First-principles data

low-density amorphous structure of InGaZnO₄ at 5.53 grams per cubic centimetre, Zn atom (bonded to 4 O at 1.89 to 1.99 Å), pristine, quenched model 6
functional: r²SCAN
remark: such values missed their lab check; a learned potential made the glass
⁶⁷Zn C_Q: 31.0 MHz
EFG asymmetry parameter η: 0.15